DFT results

Formula  Symmetry  System  Functional  Result
Hg2MgSSe2  P1, triclinic  -  r2SCAN+rVV10+SOC  E_f -0.67 eV atom⁻¹
V4AgS8  I-4m2  (001) surface, 9.6 Å film  PBEsol  surface energy 0.25 J/m²